Simulation summary

| compound | space group | case | functional | remark | result |
|---|---|---|---|---|---|
| unsupported 6-cation-layer Hf0.5Zr0.5O2 (100) slab cleaved from the monoclinic P21/c phase | - | Hf and Zr in alternate planes, with 1 × (3 O replaced by 2 N) on each face per 27 Å² cell | PBEsol on r2SCAN+rVV10 geometries | not checked against measurements | surface energy σ (mean of both faces, relative to the crystal and free NH3 and H2O at 0 K) 4.31 J m-2; energy with respect to the bulk monoclinic (P21/c) phase and isolated NH3 and H2O molecules at 0 K 1231.6 meV per cation; reaction energy per 3 O replaced by 2 N in the bare film, consuming NH3 and releasing H2O (negative if favorable) 4.484 eV; magnitude of the vacuum-level step across the film 0.01 eV |
| amorphous SiCN:H with a hydrogen content of 39 at.% (simulation cell Si36N22C28H54) | - | reaction Si-N + NH3 → Si-NH2 + H-N of one molecule with one Si-N bond, at the bond with the lowest transition state found | r2SCAN on r2SCAN+rVV10 geometries | barely checked against measurements; the glass is a bond-switching model; probably about 0.2 eV too low, to judge by coupled cluster on molecules | activation energy relative to the molecule's lowest-energy state next to the bond 1.20 eV |
| amorphous InGaZnO4 generated with a cooling rate of 270 K/ps | - | In atom (bonded to 6 O; 3.90 Å from the defect) at an O vacancy holding one H (charge -1; as H on metal; the missing O was bonded to 1 In, 1 Ga and 2 Zn; nearest metals Zn at 1.7 Å, Zn at 1.8 Å, Ga at 1.8 Å, In at 2.6 Å and Zn at 3.3 Å) | HSE06 on r2SCAN geometries | such values missed their lab check, which had only other elements; a learned potential made the glass; it may ionize in a larger cell; metals trap two of the electrons, and in HSE06 such forms are almost never as stable as charge +1 | ¹¹⁵In C_Q -156 MHz |
| Si-alloyed polar Pca2₁ HfO2 with Si on 6.25% of cation sites | - | (111) film at 0% biaxial strain, one quasi-random Hf30Si2O64 cell, uniform polarization reversal through the tetragonal structure | HSE06 on r2SCAN+rVV10 geometries | not checked against measurements; the tetragonal structure is distorted | ferroelectric switching energy barrier 22.8 meV per formula unit |
| single Na atom on free-standing graphene with an N-doped divacancy (4 rim C atoms replaced by N) | - | where it lands | r2SCAN+rVV10 | - | electrons lost by Na according to Bader charge analysis 0.88 e; nearest-neighbor Na–N distance 2.27 Å |
| the reaction CH2CC* → CHCC* + H* on Al/Ni-terminated NiAl(110) | - | - | harmonic transition-state theory on rev-vdW-DF2 | this method missed its lab check on barriers | decadic logarithm of the forward rate coefficient in s⁻¹ at 200 °C 0.9; decadic logarithm of the forward rate coefficient in s⁻¹ at 300 °C 3.1; decadic logarithm of the forward rate coefficient in s⁻¹ at 400 °C 4.6; log10 of the backward rate constant in site⁻¹ s⁻¹ at 300 °C and unit coverages 5.6 |
| gas-phase ion-pair formation e⁻ + Sn(NMe2)2 → Sn(NMe2)⁺ + NMe2⁻ + e⁻ | - | - | PBE0-D3(BJ)//ωB97X-D3(BJ) | not checked against measurements | thermodynamic threshold (T = 0 K) 8.36 eV |
| the reaction SiH2I2* → SiHI2* + H* on Si-terminated PtSi(011) (axes b < a < c) | - | - | RPBE//rev-vdW-DF2 | not checked against measurements | reaction energy E_rxn, non-interacting separate adsorbates -1.51 eV |
| Ru(0001), with a quarter layer of O in hcp hollows (2×2) | - | C atom (bonded to H, 2 C and Co; one of 5 alike) of intact adsorbed CoCp(CO)2, coverage 0.99 per nm² | r2SCAN+rVV10 | - | r(C-H) 1.08 Å; shortest C–C bond 1.42 Å; maximum C–C bond length 1.43 Å; r(C-Co) 2.08 Å; vertical offset Δz from the highest non-H atom of the pre-adsorption surface 3.1 Å |
| MoSi2 | I4/mmm | substitutional Ti impurity at the Mo site (Ti_Mo) | PBEsol on r2SCAN geometries | not checked against measurements; may not be converged with the cell's size | dissolution energy of Ti with elemental bulk Ti and Mo as reference states 0.28 eV |
| gas-phase abstraction reaction of ScCl3 with CH3 to give ScCl2 and CH3Cl | - | - | ωB97M-V//ωB97X-D3(BJ) | - | Eckart κ(T) for the highest transition state at T = 100 °C 1; Eckart κ(T) for the highest transition state at T = 200 °C 1; Eckart κ(T) for the highest transition state at T = 300 °C 1; Eckart κ(T) for the highest transition state at T = 400 °C 1 |
| gas-phase dissociative electron attachment e⁻ + WF5(OSiMe3) → WF4(OSiMe3)⁻ + F | - | - | PBE0-D3(BJ)//ωB97X-D3(BJ) | not checked against measurements; a ground state's spin is unsure | thermodynamic threshold (T = 0 K) 3.35 eV |